[r²SCAN] Sn3GeO8 (Immm), at 600 K: frequency below which heat is carried (50%) = 98 cm-1, frequency below which heat is carried (90%) = 251 cm-1